{"formula": "YAl2N3", "sg": "Cmc21", "xc": "GGA-PBE", "mean electron mass [electron masses]": 0.60}